Zn2CuIrBa4 in P-6m2, #187 | hybrid DFT (HSE06) | density of states N(E) averaged over approximately EF ± 0.4 eV: 0.626 states/eV per atom
(100)-oriented CoZrSi surface in Pnma, #62, 6.4 Å film | vdW-DF-cx | WF: 4.3 eV
HfAuAg in P4/nmm, Ni substituting for Au, 1 in 8 | MS-B86bl (remark: doubtful: it includes the strain energy of another functional's geometry) | substitution energy E_sub: 0.8 eV
PdLa3 in Pnma, #62 | SevenNet-l3i5 (machine-learned potential) | modulus of rigidity (Hill average): 6.39 GPa | VRH Young's modulus: 18.02 GPa | Poisson's ratio (Hill): 0.410 | polycrystalline longitudinal sound velocity: 2.486 km/s | speed of sound (shear waves, polycrystal): 0.972 km/s | elastic-constant Debye temperature TD: 103.2 K
Ni3PdCo in Cm, #8 | DFT (r2SCAN) | density of states N(E) averaged over approximately EF ± 0.2 eV: 1.050 states/eV per atom | spin polarization P close to the Fermi level: -74.70 % | maximum local spin moment: 2.057 μB
SnZr5Ge2 in Fmmm, #69, substitutional Zn on the Sn site, 1 in 4 | DFT (PBEsol) | density of states N(E) averaged over approximately EF ± 0.4 eV: 0.976 states/eV per atom
Rb2TeSe2 in Cc, #9, neutral antisite Se on the Te sublattice, 30-atom cell | hybrid DFT (HSE06) | computed largest energy gap near the Fermi level: 1.584 eV | computed HOMO-LUMO gap: 1.584 eV
Au3Ag7Zn in P3, neutral Ag vacancy (next to 7 Ag, 2 Au and 2 Zn), 33-atom cell | HSEsol | density of states N(E) averaged over approximately EF ± 0.4 eV: 0.223 states/eV per atom
(010)-oriented Al6Cu5Rh surface in Cmmm, #65, 12.6 Å film | hybrid DFT (HSE06) | density of states N(E) averaged over approximately EF ± 0.2 eV: 0.192 states/eV per atom
PbAgBr3 in Pm, #6, neutral Pb vacancy defect, 35-atom cell | DFT (r2SCAN) (remark: doubtful) | total spin magnetic moment of the cell: 2 μB
(11-20)-oriented La2UO6 surface in P-3m1, #164, 5.9 Å film | BLYP | ionization potential: 5.3 eV
bct Sn in I4/mmm, (001) surface, 6.7 Å film | hybrid DFT (HSE06) (remark: doubtful) | WF: 4.0 eV; vs measured: Sn (phase not stated): work function 4.42 eV (relatively uncertain value, contact potential difference)